Calculated properties

formula	symmetry	system	functional	remark	theoretical band gap [eV]	experiment
CaRu2C2	Fddd	-	DFT-HSE06	-	0.00	-
Ge2Sn2S3Se	Cm	-	DFT-HSE06	doubtful: it relaxed to a cell whose proportions differ from the given one's by over 8%	0.51	-
HfZrS4	P2/m	ε_biax = -0.8% in the (001) plane	r2SCANh	-	1.67	-
TaWSe2Te2	P3m1	+1% biaxial strain in the (0001) plane, other dimensions held	DFT-HSE06	-	0.00	-
zinc-blende CdS	F-43m	+1% biaxial strain in the (110) plane	DFT-HSE06	-	1.82	unstrained CdS (sphalerite, F-43m): band gap = 2.42 eV (298 K)
AgInTe2O8	C2/m	+3% biaxial strain in the (001) plane	DFT-PBEsol	doubtful: it relaxed to a cell whose proportions differ from the given one's by over 8%	0.02	-
Hg3Zn2STe4	Cm	-	DFT-HSE06	-	0.62	-
Y2LuAlO6	R-3	(10-10) biaxial strain, ε∥ = +2%, ε⊥ = 0	DFT-HSE06	-	5.76	-
NaAlSnO4	I-4	-	TM	-	2.92	-
strontium metavanadate (SrV2O6)	C2/m	lattice parameters set to CaV2O6 values	SCAN0	-	5.56	-
alpha-Bi2SeO5	Aem2	+1.6% uniaxial strain along [001], other dimensions held	HSE12+SOC	-	4.04	-
RbLaSe2	R-3m	-	PBE0@PBE	-	3.74	-